PET-MAD-S 1.6 (machine-learned potential) run on Cu3AlGa2Te6 [Cm], Cm chemical order, 53% hetero-pairs finished: E − E(P31m ordering) = -40.57 meV atom⁻¹